Simulation summary

Al (space group Fm-3m), Au_Al by PBEsol (remark: this method missed its lab check) -> ΔEf at a hydrostatic volume change ΔV/V0 = -1.5% -7 meV, ΔEf at a hydrostatic volume change ΔV/V0 = +1.5% 9 meV, E_f(ε) − E_f(0) for biaxial strain ε = -2% in the (111) plane 1 meV, E_f(ε) − E_f(0) for biaxial strain ε = +2% in the (111) plane 15 meV, formation energy relative to the unstrained crystal at -1% strain under [100] uniaxial stress 4 meV, formation energy relative to the unstrained crystal at +1% strain under [100] uniaxial stress 7 meV
single Cl adatom on a freestanding 1T-HfS2 monolayer by r²SCAN+rVV10 + SOC (remark: one charge is never the lowest in HSE06 (negative U); such values missed their lab check) -> donor level (0/1+) above Ev 0.86 eV, donor level (0/1+) below Ec 0.71 eV, ε(+1/0) vs. vacuum -5.78 eV, acceptor level (1-/0) above Ev 0.19 eV, acceptor level (1-/0) below Ec 1.37 eV, ε(0/-1) vs. vacuum -6.45 eV
clean Co(0001), ordered monolayer of the amine C12H27N (R-NH2 → RNH2*, R = dodecyl), Γ = 5.44 molecules nm⁻², 2/cell by optB88-vdW on rev-vdW-DF2 geometries (remark: not checked against measurements; uncertain by about 0.2 μB) -> spin moment change Δms of the FM slab on coating -0.2 μB per molecule
amorphous InGaZnO_x (In/Ga/Zn molar ratio 5/1/6), Zn atom (neighbours O at 1.94, 1.95, 1.97 and 2.23 Å; nearest metal Zn at 3.03 Å; 2.9 Å from the defect) at interstitial H (charge +1; as a hydroxyl; nearest metals Zn at 2.6 Å, Zn at 2.6 Å, In at 2.6 Å, Zn at 2.8 Å and Zn at 2.8 Å) by r2SCAN (remark: not checked against measurements; a learned potential made the glass; includes a lasting rearrangement of the glass; without the cell's charged background, about 0.2 eV higher per unit of positive charge; with the core hole its sign may differ) -> Zn 1s XPS binding energy shift (initial-state approximation) referenced to the mean of all Zn sites in the defect-free film 0.11 eV, initial-state ΔBE(Zn 1s) vs. the same atom without the defect 0.14 eV